HSE06-D3(BJ)//r2SCAN+rVV10 predicts that the etch step (*O)3SiF + CH2F2(g) → (*O)2SiF2 + *OCH2F (CH2F2 breaking the Si-O back bond) on a-SiO₂ surface with OH coverage of 4.1 nm⁻² (at the Si that starts bonded to F at 1.58, O at 1.60, O at 1.61 and O at 1.63 Å, whose 1.63 Å bond breaks, 1.45 nm² cell) (remark: one patch of a glass that a learned potential made; one site of one small amorphous model; the reference surface relaxed to a lower form; the surface is metastable, as it has a lower form) has a calculated gap of the thin slab with its surface states (before the step) of 7.35 eV, a highest occupied level of the slab (before the step, relative to vacuum) of -9.27 eV, a lowest unoccupied level of the slab (before the step, relative to vacuum) of -1.92 eV, a calculated gap of the thin slab with its surface states (at the transition state) of 3.34 eV and a calculated gap of the thin slab with its surface states (with the products adsorbed) of 7.18 eV.

r2SCAN+rVV10 predicts that orthorhombic antipolar ZrO₂ (space group No. 61, Pbca) containing silicon on 6.25% of its cation sites (clamped to the polar phase's (001) plane at 0% biaxial strain, in its own lowest orientation, one quasi-random Zr30Si2O64 cell) (remark: not checked against measurements) has an energy relative to the monoclinic film of 36.8 meV per formula unit.

RPBE on rescaled r2SCAN geometries gives C interstitial migration in Rh in #225 (remark: the same calculation in r2SCAN missed its lab check on diffusivities) a migration barrier for diffusion in three dimensions (without zero-point energy) of 1.58 eV and a migration barrier for diffusion in three dimensions (with zero-point energy from r2SCAN) of 1.57 eV.

r2SCAN + T-matrix and Boltzmann transport predicts that a Fe dopant on a C site in β-SiC (charge +1, 1 unpaired electron, Fe relaxed off the site, like an interstitial beside a vacancy, no free-carrier scattering, 1e20 defects/cm³) (remark: this method missed its lab check on dopants that give free carriers; the defect's scattering is probably a little low; leaves out scattering by the defect's spin or reorientation) has a mean phonon-defect scattering rate (2 THz) of 0.95 ns⁻¹, a mean phonon-defect scattering rate (3 THz) of 13 ns⁻¹, a mean phonon-defect scattering rate (4 THz) of 240 ns⁻¹, a mean phonon-defect scattering rate (6 THz) of 180 ns⁻¹, a mean phonon-defect scattering rate (8 THz) of 160 ns⁻¹ and a mean phonon-defect scattering rate (12 THz) of 140 ns⁻¹.